First-principles data

Crystal & Space group & Case & Functional & Remark & Result \\
\hline
AlN (aluminium nitride) & - & H interstitial defect adjacent to a Hf-for-Al substitution (H_i–Hf_Al), charge +1, spin 1/2, about Cs symmetry, nucleus: N with 3 Al at 1.90 to 1.92 Å and 1 Hf at 2.06 Å, 2.19 Å from the atom with the most spin & PBEsol on HSE06 geometries & this charge is never the stable one & isotropic ¹⁴N hyperfine coupling a 5.20 MHz; axial ¹⁴N hyperfine coupling b (A∥ = a + 2b) 2.89 MHz; quadrupole coupling eQVzz/h of ¹⁴N -0.76 MHz; net spin on the atom (in its Voronoi cell) 0.053 electrons \\
hexagonal boron nitride & - & B vacancy adjacent to a N-on-B antisite defect (V_B–N_B), at the measured lattice, charge +1, spin 1, about C2v symmetry, nucleus: N with 3 B at 1.42 to 1.44 Å, 2.91 Å from the atom with the most spin, mean of 2 alike & r²SCAN on HSE06 geometries & in a test radical the isotropic part was over 25% off the all-electron value & isotropic ¹⁴N hyperfine coupling a 0.81 MHz; axial ¹⁴N hyperfine coupling b (A∥ = a + 2b) 0.71 MHz \\
sinoite (disilicon dinitride oxide) & - & Ni-for-Si substitution (Ni_Si), charge -1, spin 3/2, about C1 symmetry, nucleus: N with 2 Si at 1.68 Å and 1 Ni at 1.87 Å, 1.87 Å from the atom with the most spin & PBEsol on HSE06 geometries & - & isotropic ¹⁴N hyperfine coupling a 9.49 MHz; axial ¹⁴N hyperfine coupling b (A∥ = a + 2b) 2.15 MHz; quadrupole coupling eQVzz/h of ¹⁴N -1.45 MHz; net spin on the atom (in its Voronoi cell) 0.228 electrons \\
GaN (gallium(III) nitride) & - & Sr-for-Ga substitution (Sr_Ga), charge 0, spin 1/2, about Cs symmetry, nucleus: N with 3 Ga at 1.96 to 1.98 Å and 1 Sr at 2.32 Å, with the most spin & r²SCAN on HSE06 geometries & in a test radical the isotropic part was over 25% off the all-electron value & isotropic ¹⁴N hyperfine coupling a 49.2 MHz; axial ¹⁴N hyperfine coupling b (A∥ = a + 2b) 34.0 MHz \\
beta-trisilicon tetranitride & - & Hf-for-Si substitution adjacent to a C-for-Si substitution (Hf_Si–C_Si), charge -1, spin 1/2, about Cs symmetry, nucleus: N with 1 C at 1.46 Å and 2 Si at 1.74 to 1.78 Å, 1.46 Å from the atom with the most spin, mean of 2 alike & DD-PBE0 on HSE06 geometries & - & isotropic ¹⁴N hyperfine coupling a 1.06 MHz; axial ¹⁴N hyperfine coupling b (A∥ = a + 2b) 2.99 MHz; net spin on the atom (in its Voronoi cell) 0.059 electrons \\
monoclinic ZrO2 & P21/c & C on O's site next to N on O's site, charge 0, spin 1/2, on the O site with 4 Zr at a mean 2.21 Å and the O site with 3 Zr at a mean 2.09 Å, about C1 symmetry, nucleus: N with 1 C at 1.41 Å and 3 Zr at 2.11 to 2.56 Å, part of the defect and with the most spin & PBEsol on HSE06 geometries & this charge is never the stable one & isotropic ¹⁴N hyperfine coupling a 7.63 MHz; axial ¹⁴N hyperfine coupling b (A∥ = a + 2b) 15.2 MHz; quadrupole coupling eQVzz/h of ¹⁴N -2.50 MHz; net spin on the atom (in its Voronoi cell) 0.316 electrons \\